Q: What does DD-PBE0 on HSE06 geometries give for substitutional nickel on the titanium site in anatase TiO2 (charge -2, spin 1, about D2d symmetry, nucleus: Ti with 6 O at 1.86 to 2.03 Å, 2.99 Å from the atom with the most spin, mean of 4 alike) (remark: not checked against measurements)?
A: The ⁴⁷Ti quadrupolar coupling constant is -8.13 MHz.